Simulation summary

Task: estimate the HSE06 on r²SCAN geometries result for an In atom (neighbours O at 2.04, 2.15, 2.18, 2.20, 2.24 and 2.36 Å; nearest metal Ga at 2.92 Å; 3.67 Å from the defect) at an O vacancy (charge +1; the missing O was bonded to 3 Ga; nearest metals Ga at 2.1 Å, Ga at 2.5 Å, Ga at 2.6 Å, Zn at 2.7 Å and Ga at 3.5 Å) in amorphous mixed oxide of indium, gallium and zinc in the atomic proportions 1:3:2 (remark: a learned potential made the glass; this form is never the stable one in HSE06).
Answer: net s spin on the atom (in its PAW sphere) 0.002 electrons, net p spin on the atom (in its PAW sphere) 0.002 electrons and net d spin on the atom (in its PAW sphere) 0.001 electrons

Q: What does ωB97M-V/SMD//B3LYP-D4 give for the first transition state in the aqueous cleavage of the Si-O bond of Si(OH)-O at a corner of the cube Si8O12, whose other corners bear H (a cluster model of SiO2) by HF (3 further explicit waters, etchant at 1 mol/L, associative path; at this point: Si-F forms and H transfer)?
A: The Si-O Wiberg bond order (bond to the leaving group) is 0.58, the intrinsic atomic orbital charge on the central Si is 1.91 e, the intrinsic atomic orbital charge on the leaving O is -1.02 e and the Si-F Wiberg bond order (forming bond) is 0.35.

Q: What does r²SCAN+rVV10 give for RuCp2 adsorbed on fluorinated anatase TiO2(001), with 4.7 terminal F per nm² (coverage 0.78 per nm², intact) (remark: not checked against measurements; the real surface's reconstruction is left out)?
A: The adsorption energy (negative if bound) is -0.85 eV.

Task: estimate the PBE0-D3(BJ)/SMD//B3LYP-D4 result for the aqueous cleavage of the Si-Si bond of SiH(NH2)2-SiH3 (a cluster model of silicon-rich nitride) by water (3 additional explicit water molecules, pure water, associative mechanism) (remark: this method missed its lab check; the change with temperature is unreliable).
Answer: log10 of the Eyring rate per bond in s⁻¹ (80 °C, in pure water) 1.9 and log10 of the Eyring rate per bond in s⁻¹ (160 °C, in pure water) 2.4

Q: What does LAK on r²SCAN geometries give for a Zn atom (bonded to 4 O; 3.83 Å from the defect) at interstitial H (charge +1; as a hydroxyl; nearest metals Zn at 2.5 Å, Ga at 2.5 Å, Zn at 2.5 Å, In at 2.7 Å and In at 2.7 Å) in amorphous In-Ga-Zn oxide (In:Ga:Zn = 2:1:2) (remark: such values missed their lab check; a learned potential made the glass; includes a lasting rearrangement of the glass)?
A: The quadrupole coupling C_Q of ⁶⁷Zn is -20.4 MHz.

Q: What does r²SCAN give for an extra Pt atom in amorphous InGaZnO4 (mean over cells' lowest sites) (remark: not checked against measurements; a learned potential made the glass)?
A: The transition level above valence band (+4/+2) is 0.11 eV.

Task: estimate the r²SCAN (VASP) result for Mg on Al's site at the coherent twin boundary on (111) in Al3Sc (space group Pm-3m) (a mirror twin, relative to its site in the bulk) (remark: not checked against measurements; the reference site may not be converged).
Answer: site energy (0.0 Å from the fault's middle, beside 8 Al and 4 Sc) 0.040 eV, site energy (2.3 Å from the fault's middle, beside 8 Al and 4 Sc) 0.014 eV and site energy (4.7 Å from the fault's middle, beside 8 Al and 4 Sc) 0.013 eV

Task: estimate the r²SCAN+rVV10 with HSE06 band edges result for a Co interstitial defect in 2H-MoSe$_2$ (space group P6$_3$/mmc) (remark: a lower state may be missing).
Answer: highest stable charge 1 e and lowest stable charge -1 e

Q: What does r²SCAN ΔSCF on HSE06 geometries give for an N atom (bonded to 1 H at 1.01 Å and 3 Ga at 1.95 to 1.97 Å; bonded to the added H; 6.2 Å into the GaN from the interface at the N face (000-1) of GaN) at interstitial H (charge +1; 5.2 Å into the GaN from the interface at the N face (000-1) of GaN) in a stack of Si$_3$N$_4$ on the polar planes of GaN (remark: atoms' shifts narrowly missed their lab check; one small model of the interface)?
A: The core-level N 1s binding-energy shift (relative to the mean line inside the GaN without the defect) is 1.35 eV.

Q: What does RPBE ΔSCF on r²SCAN+rVV10 geometries give for an O atom (in H3OSi; bonded to H and Si) of reacted SiH3(OH) (split into H3OSi (on Cu) and H (on Cu)) on bare Cu(111) slab (surface concentration Γ = 1.14 nm⁻²) (remark: its lab check passed, but had no case like this; other products may be lower)?
A: The core-level O 1s binding energy (from the Fermi level, calibrated to one measured line) is 531.41 eV.

Q: What does CCSD(T)//ωB97X-D3(BJ) give for the gas-phase ligand exchange ZrF4 + SiH2I2 → ZrF3I + SiH2FI (remark: not checked against measurements)?
A: The reaction enthalpy at 298 K is -19.3 kJ/mol.

Task: estimate the PBEsol on HSE06 geometries result for a defect pair of Ga replacing Si and vanadium replacing Si in 4H-SiC (space group P6$_3$mc) (4H polytype, charge -1, spin 1/2, on the hexagonal site of Si and the quasi-cubic site of Si, about Cs symmetry, nucleus: C with 3 Si at 1.87 Å and 1 V at 1.97 Å, 1.97 Å from the atom with the most spin, mean of 2 alike).
Answer: isotropic ¹³C hyperfine coupling a -13.8 MHz, axial ¹³C hyperfine coupling b (A∥ = a + 2b) 0.81 MHz and net spin on the atom (in its Voronoi cell) 0.000 electrons